{"compound": "single V atom on freestanding monolayer h-BN with one N vacancy", "system": "adatom arriving from the upper side, at its relaxed position, 71-atom periodic layer", "method": "HSE06+rVV10 on r2SCAN+rVV10 geometries", "highest occupied level relative to vacuum on the atom side [eV]": -4.18, "LUMO energy relative to the vacuum level on the atom's side [eV]": -2.10}
{"compound": "one Au atom on free-standing pristine monolayer 1H-MoS2, at 6% biaxial tension", "system": "where it lands, in a periodic sheet of 81 atoms", "method": "HSE06+rVV10 on r2SCAN+rVV10 geometries", "remark": "the spin state depends on the k-mesh", "highest occupied level relative to vacuum on the atom side [eV]": -5.24, "LUMO energy relative to the vacuum level on the atom's side [eV]": -4.90}
{"compound": "one V atom on free-standing monolayer 1H-WSe2 with two Se vacancies, one in each face and as close as they can be", "system": "where it lands, in a periodic sheet of 79 atoms", "method": "r2SCAN+rVV10", "highest occupied level relative to vacuum on the atom side [eV]": -4.85, "LUMO energy relative to the vacuum level on the atom's side [eV]": -3.85}
{"compound": "Mo adatom on free-standing 1L 1H-WS2 with a WS6 nanopore (one W and all six S bonded to it absent)", "system": "adsorbed state, 74-atom supercell of the sheet", "method": "r2SCAN+rVV10", "highest occupied level relative to vacuum on the atom side [eV]": -5.64, "LUMO energy relative to the vacuum level on the atom's side [eV]": -5.29}
{"compound": "one Al atom on free-standing monolayer 1H-WSe2 with one W vacancy", "system": "where it lands from above, in a periodic sheet of 80 atoms", "method": "HSE06+rVV10 on r2SCAN+rVV10 geometries", "highest occupied level relative to vacuum on the atom side [eV]": -5.44, "LUMO energy relative to the vacuum level on the atom's side [eV]": -4.51}
{"compound": "Ag adatom on freestanding h-BN monolayer with a B vacancy, biaxially stretched by 6%", "system": "adsorbed state, 71-atom supercell of the sheet", "method": "r2SCAN+rVV10", "highest occupied level relative to vacuum on the atom side [eV]": -5.99, "LUMO energy relative to the vacuum level on the atom's side [eV]": -4.55}
{"compound": "Ga adatom on free-standing 1L 1H-WS2 with a WS6 nanopore (one W and all six S bonded to it absent)", "system": "adsorbed state, 74-atom supercell of the sheet", "method": "r2SCAN+rVV10", "highest occupied level relative to vacuum on the atom side [eV]": -5.76, "LUMO energy relative to the vacuum level on the atom's side [eV]": -5.41}
{"compound": "lone In adatom on a suspended h-BN sheet, one layer thick, with one SW defect", "system": "adatom arriving from the upper side, at its relaxed position, 72-atom periodic layer", "method": "r2SCAN+rVV10", "remark": "the atom heals the defect", "highest occupied level relative to vacuum on the atom side [eV]": -2.97, "LUMO energy relative to the vacuum level on the atom's side [eV]": -2.40}
{"compound": "single Hf atom on freestanding pristine monolayer 1T-HfSe2", "system": "adsorbed state, 48-atom supercell of the sheet", "method": "HSE06+rVV10 on r2SCAN+rVV10 geometries", "highest occupied level relative to vacuum on the atom side [eV]": -5.01, "LUMO energy relative to the vacuum level on the atom's side [eV]": -4.40}
{"compound": "Mg/1T-HfSe2 monolayer with one upper-face Se monovacancy (one Mg atom, no substrate)", "system": "adatom arriving from the upper side, at its relaxed position, 47-atom periodic layer", "method": "HSE06+rVV10 on r2SCAN+rVV10 geometries", "remark": "the spin state depends on the k-mesh", "highest occupied level relative to vacuum on the atom side [eV]": -4.71, "LUMO energy relative to the vacuum level on the atom's side [eV]": -4.48}
{"compound": "single Co atom on free-standing ML 1H-WSe2 with an in-plane Se divacancy, both vacancies in the top face at adjacent sites", "system": "adatom arriving from the upper side, at its relaxed position, 79-atom periodic layer", "method": "HSE06+rVV10 on r2SCAN+rVV10 geometries", "highest occupied level relative to vacuum on the atom side [eV]": -5.38, "LUMO energy relative to the vacuum level on the atom's side [eV]": -4.07}
{"compound": "Co single atom + 2 V_Se2 (adjacent columns) in free-standing 1H-MoSe2 monolayer", "system": "adsorbed state, 77-atom supercell of the sheet", "method": "r2SCAN+rVV10", "remark": "the spin state depends on the k-mesh", "highest occupied level relative to vacuum on the atom side [eV]": -5.12, "LUMO energy relative to the vacuum level on the atom's side [eV]": -4.64}
{"compound": "single Ni atom on free-standing ML 1T-PtSe2 with a top-bottom Se vacancy pair at the shortest possible separation", "system": "adsorbed state, 46-atom supercell of the sheet", "method": "HSE06+rVV10 on r2SCAN+rVV10 geometries", "highest occupied level relative to vacuum on the atom side [eV]": -5.70, "LUMO energy relative to the vacuum level on the atom's side [eV]": -4.63}
{"compound": "one Sn atom on free-standing monolayer 1H-MoS2 with a 21.8° tilt boundary of pentagons and heptagons, with S-S bonds", "system": "where it lands, in a periodic sheet of 120 atoms", "method": "r2SCAN+rVV10", "remark": "the cell has a second, opposite boundary; the spin state depends on the k-mesh", "highest occupied level relative to vacuum on the atom side [eV]": -5.21, "LUMO energy relative to the vacuum level on the atom's side [eV]": -5.14}
{"compound": "isolated yttrium atom on a free-standing hexagonal BN monolayer with a quadruple vacancy, formed by removing one B atom and the three atoms bonded to it", "system": "adsorbed state, 68-atom supercell of the sheet", "method": "r2SCAN+rVV10", "highest occupied level relative to vacuum on the atom side [eV]": -3.23, "LUMO energy relative to the vacuum level on the atom's side [eV]": -2.42}
{"compound": "one Cs atom on free-standing pristine monolayer h-BN", "system": "where it lands, in a periodic sheet of 72 atoms", "method": "HSE06+rVV10 on r2SCAN+rVV10 geometries", "highest occupied level relative to vacuum on the atom side [eV]": -2.35, "LUMO energy relative to the vacuum level on the atom's side [eV]": -1.77}